Simulation summary

AlNiMo<sub>2</sub> (Fm-3m), at a pressure of 6 GPa; SevenNet-l3i5 (machine-learned potential); lowest optical phonon at the zone centre (negative if imaginary): 64.36 cm⁻¹
SnSSe (Cc), uniaxial [010] strain of -0.8%; r2SCAN meta-GGA; longest distance from Se to its first shell of neighbours: 2.542 Å; mean transverse strain: 0.164 %
KO3Br (R3m), -3% biaxial strain in the (0001) plane; DFT (PBE) (remark: doubtful); electron effective mass: 0.97 m_e
GaIn<sub>3</sub>Sb<sub>4</sub> (R3m), uniaxial [0001] strain of +1.5%; PET-MAD-S 1.6 (machine-learned potential); energy relative to the unstrained cell: 1.685 meV/atom; uniaxial stress, positive in tension: 1.092 GPa
BaH2 (Pnma), -2.4% uniaxial strain along [100]; optB88-vdW; energy relative to the unstrained cell: 1.337 meV/atom; uniaxial stress, positive in tension: -0.946 GPa
PbVCSn (P3m1); PET-OMat-S (machine-learned potential) (remark: without LO-TO splitting); highest zone-center phonon: 532 cm-1
SnPbAs<sub>2</sub> (I-42d); LAK; theoretical smallest direct gap: 0.436 eV
BiAuSe<sub>2</sub> (P3m1), at a pressure of 2 GPa; PBE+D3(BJ); theoretical band gap: 0.0 eV
W<sub>3</sub>NbS<sub>2</sub>Se<sub>6</sub> (Cm), (001) biaxial strain, ε = -0.8%; DFT (PBE) (remark: doubtful: the average over energy may be far from the value at the Fermi level itself, and can even change the other way); density of states within about 0.4 eV of the Fermi level: 0.270 states/eV per atom
SnTi<sub>2</sub>Ba<sub>3</sub>O<sub>9</sub> (Cmmm), uniaxial [100] strain of -1.2%; DFT (PBE); energy relative to the unstrained cell: 1.552 meV/atom; uniaxial stress, positive in tension: -3.091 GPa
CdCsI<sub>2</sub>Br (Pmmm), uniaxial [010] strain of +2.4%; DFT (PBEsol); longest distance from Cs to its first shell of neighbours: 4.836 Å; mean transverse strain: -0.619 %
NaSbF<sub>6</sub> (Fm-3m), under uniaxial strain of +1.6% in the [110] direction, other dimensions fixed; DFT (PBEsol) (remark: doubtful); hole mass (harmonic mean over directions): 5.520 m_e
PdZrGeSi (Pm), lattice fixed to that of ZrNiGeSi; DFT (PBEsol); density of states within about 0.2 eV of the Fermi level: 0.492 states/eV per atom
HgCdSTe (P3m1), +1.5% uniaxial strain along [11-20], other dimensions held; DFT (PBEsol) (remark: without LO-TO splitting); highest zone-center phonon: 235 cm-1
NiCoMn<sub>2</sub> (P4/mmm); DFT (PBE); lowest optical phonon at the zone centre (negative if imaginary): 189.0 cm⁻¹
Ga<sub>2</sub>PSb (R3m); PET-MAD-S 1.6 (machine-learned potential); volume: 24 Å³/atom